Computed values

Formula & Case & Theory & Result \\
\hline
bare W(110) & tetrakis(dimethylamido)hafnium adsorbed on a full inhibitor layer of butanethiol (bound by BuSH → C4H9S* + ½ H2; 6.1 per nm²), 1.48 nm² cell & r2SCAN+rVV10 & interatomic distance of the closest molecule–inhibitor hydrogen–hydrogen pair 2.23 Å; height of the precursor's Hf relative to the undisturbed layer's topmost non-H atom 4.3 Å; Bader charge of the adsorbate 0.01 e \\
clean Cu(111) & bis(ethylcyclopentadienyl)ruthenium adsorbed on a full inhibitor layer of butanoic acid (bound by nPrCOOH → C4H7O2* + ½ H2; 6.1 per nm²), in-plane cell area 1.48 nm² & r2SCAN+rVV10 & interatomic distance of the closest molecule–inhibitor hydrogen–hydrogen pair 2.31 Å; height of the precursor's Ru relative to the undisturbed layer's topmost non-H atom 4.0 Å; Bader charge of the adsorbate 0.00 e \\